Calculated properties

1. Cu2O in Pn-3m, Mg on Cu's site, charge +1: r²SCAN (remark: such values missed their lab check, which had only other elements) initial-state ΔBE(Cu 2p) vs. defect-free crystal (single atom at r = 3.6 Å from defect center) 0.29 eV, initial-state ΔBE(Cu 2p) vs. defect-free crystal (single atom at r = 4.3 Å from defect center) 0.69 eV, initial-state ΔBE(Cu 2p) vs. defect-free crystal (single atom at r = 4.4 Å from defect center) 0.66 eV, initial-state Cu 2p core-level binding-energy shift relative to the perfect crystal, averaged over 2 atoms 4.7 Å from the defect center 0.65 eV, initial-state ΔBE(Cu 2p) vs. defect-free crystal (single atom at r = 5.7 Å from defect center) 1.02 eV